Compound  Symmetry  System  Functional  Remark  Result
CdZn4S4Se  I-4m2  (100) surface, 7.8 Å film  r2SCAN+D4  -  surface energy σ 0.59 J/m2
Sc₂Se₂Te  Immm, no. 71  antimony replacing tellurium (Sb(Te)), 1/9 substitution  DFT (LDA)  doubtful: the moment doesn't fit the electron count, so bands are partly filled on this k-mesh  net magnetic moment of the simulation cell (spin only) 0.750 Bohr magnetons; largest local magnetic moment (spin contribution) 0.226 Bohr magnetons
RhAsS  Pca21  (010) surface, 5.8 Å film  PET-OMat-S+D3(BJ) (machine-learned potential)  -  surface energy σ 1.73 J/m2
Hf2Ta2C3N  Pmmm  -  DFT-r2SCAN  -  DOS within ~0.4 eV of EF 0.216 states/eV per atom
TiHfSe₂Te₂  P3m1, no. 156  iodine replacing tellurium (I(Te)) (site 2 of 4), 1/12 substitution  rVV10  -  DOS within ~0.4 eV of EF 0.488 states/eV per atom
LiO2Cl  -  S substituting for Cl in a sheet, 1 in 8  HSEsol  doubtful  electron affinity 2.37 eV
HfTi2SiO8  Imm2  neutral Si-on-Ti antisite (site 1 of 2), 48-atom cell  DFT-r2SCAN  doubtful: the cell's symmetry or starting geometry may have kept it from a lower structure  mean radial shift ⟨Δr⟩ of the defect's first neighbours (negative if inward) -0.129 Å; largest host-atom relaxation distance 0.152 Å
Ga₂NP(110)  Pmc2₁, no. 26  12.1 Å thick film  DFT (LDA)  -  electron affinity 4.42 eV
LaNiGeN  P4/nmm  neutral La vacancy, 32-atom cell, from the pure elements  DFT (LDA)  doubtful: it includes the strain energy of another functional's geometry  defect formation enthalpy ΔHf 5.24 eV
PtCo₂Fe  -  slab cut parallel to the (100) plane, film thickness ~7 Å  v2-sregTM  -  total magnetic moment per atom 1.74 Bohr magnetons per atom
AgPt₂S₃  P3̄m1, no. 164  -  PET-OMat-S+D3(BJ) (machine-learned potential)  -  formation energy from the elements -0.39 eV atom⁻¹
Mo₂WO₆(001)  P4₂/mnm, no. 136  16.2 Å thick film  DFT-PBEsol  -  work function φ 3.76 eV
Cu₂LaSb₂S₂O₄  I4/mmm, no. 139  neutral missing copper atom (v(Cu)), relative to the pure elements, supercell of 44 atoms  HSE06+D3(BJ)  doubtful: it includes the strain energy of another functional's geometry  defect formation enthalpy ΔHf 1.78 eV
SnInI₃(112̄0)  R3̄, no. 148  8.0 Å thick film  EV93  -  electron affinity 2.98 eV
NiTa₈(100)  I4/mmm, no. 139  9.5 Å thick film  DFT-r2SCAN  -  surface energy σ 2.98 J/m2
Ag₅Au  P6̄2m, no. 189  -  GAM  -  DOS within ~0.2 eV of EF 0.287 states/eV per atom